DFT results

DFT-HSE06 gives the (001) surface of TiMoSi in Pnma (4.0 Å film) a vacuum work function of 4.6 eV.

DFT-PBEsol gives a (001)-oriented surface of orthorhombic La₂Sb in Pnma, orthorhombic (15.7-Å-thick slab) a vacuum work function of 2.9 eV.

TASK predicts that a (001) film of Y5GeTe4 (about 9 Å thick) has a vacuum work function of 2.2 eV.

DFT (LDA) gives a (100)-oriented surface of tetragonal SrPd₂Ge₂ in I4/mmm, tetragonal (8.7-Å-thick slab) a vacuum work function of 4.1 eV.

DFT-PBEsol predicts that a (001)-oriented surface of orthorhombic NbW₆Mo₅ in Immm, orthorhombic (13.4-Å-thick slab) has a vacuum work function of 4.7 eV.

AM05 predicts that a (110)-oriented surface of tetragonal Co₅Pd in P4/mmm, tetragonal (3.6-Å-thick slab) has a vacuum work function of 4.5 eV.

DFT-HSE06 predicts that a (010)-oriented surface of orthorhombic ordered Hf₀.₅Ti₁.₅Ga in Pmc2₁, orthorhombic (8.3-Å-thick slab) has a vacuum work function of 4.3 eV.

rVV10 predicts that a 2D sheet of trigonal FeNiTe in P3̄m1, trigonal (layer count 2) has a vacuum work function of 4.1 eV.